We ran r2SCAN+rVV10 on Se4 Sn1 Sr1 Zn1 (Ama2, orthorhombic) and found that its average net Bader charge per Sr atom is 1.56 e, its average net Bader charge per Zn atom is 0.81 e, its average net Bader charge per Sn atom is 1.28 e and its average net Bader charge per Se atom is -0.91 e.
We ran r²SCAN on Al5 Nb1 Ti6 (Cmmm, orthorhombic) and found that its average net Bader charge per Ti atom is 0.83 e, its average net Bader charge per Nb atom is -0.59 e and its average net Bader charge per Al atom is -0.88 e.
We ran r²SCAN on Ti2Ni2RhIrGa2 (P-4m2) and found that its average net Bader charge per Ti atom is 1.48 e, its average net Bader charge per Ni atom is -0.34 e, its average net Bader charge per Rh atom is -1.26 e, its average net Bader charge per Ir atom is -1.64 e and its average net Bader charge per Ga atom is 0.31 e.
We ran r2SCAN+rVV10 on CuC8H16S4I (I4, tetragonal) and found that its average net Bader charge per Cu atom is 0.49 e, its average net Bader charge per C atom is -0.10 e, its average net Bader charge per H atom is 0.07 e, its average net Bader charge per S atom is -0.04 e and its average net Bader charge per I atom is -0.61 e.
We ran r²SCAN on Cu3 Ga1 Pt2 (Pmm2, orthorhombic) and found that its average net Bader charge per Pt atom is -0.65 e, its average net Bader charge per Cu atom is 0.22 e and its average net Bader charge per Ga atom is 0.64 e.
We ran r²SCAN on Am1 Nb1 O6 Sr2 (P2_1/c, monoclinic) and found that its average net Bader charge per Sr atom is 1.61 e, its average net Bader charge per Am atom is 2.05 e, its average net Bader charge per Nb atom is 2.85 e and its average net Bader charge per O atom is -1.35 e.
We ran r²SCAN on Bi1 Y4 Zn1 (F-43m, cubic) and found that its average net Bader charge per Y atom is 1.14 e, its average net Bader charge per Zn atom is -2.31 e and its average net Bader charge per Bi atom is -1.97 e.
When F8 K1 Pu2 (C2/m, monoclinic) is calculated with r2SCAN+U, the average net Bader charge per K atom is 0.92 e, the average net Bader charge per Pu atom is 2.62 e and the average net Bader charge per F atom is -0.77 e.
We ran r²SCAN on Ge2 Ir1 Yb2 (C2/m, monoclinic) and found that its average net Bader charge per Yb atom is 1.44 e, its average net Bader charge per Ir atom is -1.48 e and its average net Bader charge per Ge atom is -0.70 e.
We ran r2SCAN+rVV10 on Ho(C2O4)F·4H2O (C2/c, monoclinic) and found that its average net Bader charge per Ho atom is 2.34 e, its average net Bader charge per H atom is 0.63 e, its average net Bader charge per C atom is 1.76 e, its average net Bader charge per O atom is -1.26 e and its average net Bader charge per F atom is -0.79 e.
When ScPt2Cu (P4/mmm) is calculated with r²SCAN, the average net Bader charge per Sc atom is 1.69 e, the average net Bader charge per Pt atom is -0.91 e and the average net Bader charge per Cu atom is 0.13 e.
When Ba3Au8 (Immm) is calculated with r²SCAN, the average net Bader charge per Ba atom is 1.40 e and the average net Bader charge per Au atom is -0.53 e.
When Mg4Au3Bi (R-3m) is calculated with r²SCAN, the average net Bader charge per Mg atom is 1.60 e, the average net Bader charge per Au atom is -1.63 e and the average net Bader charge per Bi atom is -1.51 e.
When Cs1 O6 Pt1 U1 (Imma, orthorhombic) is calculated with r²SCAN, the average net Bader charge per Cs atom is 0.91 e, the average net Bader charge per Pt atom is 1.93 e, the average net Bader charge per U atom is 3.01 e and the average net Bader charge per O atom is -0.98 e.
We ran r²SCAN on Ga5 Rh3 Sr2 (Ibam, orthorhombic) and found that its average net Bader charge per Sr atom is 1.36 e, its average net Bader charge per Rh atom is -0.96 e and its average net Bader charge per Ga atom is 0.03 e.
When Al3 Ga1 Pd4 (R-3m, rhombohedral) is calculated with r²SCAN, the average net Bader charge per Pd atom is -1.49 e, the average net Bader charge per Ga atom is 0.50 e and the average net Bader charge per Al atom is 1.83 e.
We ran r²SCAN on Ag1 In8 Mg5 (I-4, tetragonal) and found that its average net Bader charge per Mg atom is 1.42 e, its average net Bader charge per Ag atom is -0.36 e and its average net Bader charge per In atom is -0.84 e.
When KNiInF6 (P-31c) is calculated with r2SCAN+U, the average net Bader charge per K atom is 0.92 e, the average net Bader charge per Ni atom is 1.49 e, the average net Bader charge per In atom is 2.18 e and the average net Bader charge per F atom is -0.76 e.
We ran r²SCAN on In2 Sc1 Sr1 (Pmma, orthorhombic) and found that its average net Bader charge per Sr atom is 1.24 e, its average net Bader charge per Sc atom is 1.37 e and its average net Bader charge per In atom is -1.30 e.
We ran r²SCAN on Co2 Er6 Ga1 (Immm, orthorhombic) and found that its average net Bader charge per Er atom is 0.96 e, its average net Bader charge per Co atom is -1.81 e and its average net Bader charge per Ga atom is -2.14 e.
When Ti2MoC2 (C2/m) is calculated with r²SCAN, the average net Bader charge per Ti atom is 1.60 e, the average net Bader charge per Mo atom is 0.47 e and the average net Bader charge per C atom is -1.84 e.
When KNd(SO4)2·H2O (P21/c) is calculated with r²SCAN, the average net Bader charge per K atom is 0.91 e, the average net Bader charge per Nd atom is 2.38 e, the average net Bader charge per H atom is 0.63 e, the average net Bader charge per S atom is 4.09 e and the average net Bader charge per O atom is -1.41 e.
When Ag1 O8 Rb1 Re2 (C2/m, monoclinic) is calculated with r²SCAN, the average net Bader charge per Rb atom is 0.92 e, the average net Bader charge per Ag atom is 0.81 e, the average net Bader charge per Re atom is 2.90 e and the average net Bader charge per O atom is -0.94 e.
When strontium lutetium oxide (Pnma, orthorhombic) is calculated with r²SCAN, the average net Bader charge per Sr atom is 1.57 e, the average net Bader charge per Lu atom is 2.15 e and the average net Bader charge per O atom is -1.47 e.
We ran r2SCAN+U on Fe1 Gd1 O3 Rb1 (P2_1/m, monoclinic) and found that its average net Bader charge per Rb atom is 0.85 e, its average net Bader charge per Gd atom is 2.05 e, its average net Bader charge per Fe atom is 1.26 e and its average net Bader charge per O atom is -1.39 e.
We ran r2SCAN+rVV10 on In3 La2 Sn1 Te6 (C2/m, monoclinic) and found that its average net Bader charge per La atom is 1.68 e, its average net Bader charge per In atom is 0.59 e, its average net Bader charge per Sn atom is 0.67 e and its average net Bader charge per Te atom is -0.96 e.
When K3Cm(PO4)2 (P2_1/m, monoclinic) is calculated with r²SCAN, the average net Bader charge per K atom is 0.87 e, the average Bader charge of Cm is 2.25 e, the average net Bader charge per P atom is 3.85 e and the average net Bader charge per O atom is -1.57 e.
We ran r²SCAN on Mg2 Pt2 Y1 (Cmc2_1, orthorhombic) and found that its average net Bader charge per Y atom is 1.82 e, its average net Bader charge per Mg atom is 1.54 e and its average net Bader charge per Pt atom is -2.44 e.
We ran r2SCAN+rVV10 on C13H17NOS (P-1, triclinic) and found that its average net Bader charge per C atom is 0.13 e, its average net Bader charge per H atom is 0.05 e, its average net Bader charge per O atom is -1.11 e, its average net Bader charge per N atom is -1.27 e and its average net Bader charge per S atom is -0.07 e.
We ran r²SCAN on Ag2 Ba7 Rh2 (P-1, triclinic) and found that its average net Bader charge per Ba atom is 0.91 e, its average net Bader charge per Rh atom is -1.90 e and its average net Bader charge per Ag atom is -1.27 e.
When WRh3Ga2 (P4/mmm) is calculated with r²SCAN, the average net Bader charge per W atom is 0.80 e, the average net Bader charge per Rh atom is -0.69 e and the average net Bader charge per Ga atom is 0.63 e.
When Br4 In1 Mn1 Na1 (P2_1/m, monoclinic) is calculated with r2SCAN+U+rVV10, the average net Bader charge per Na atom is 0.89 e, the average net Bader charge per Mn atom is 1.28 e, the average net Bader charge per In atom is 0.77 e and the average net Bader charge per Br atom is -0.73 e.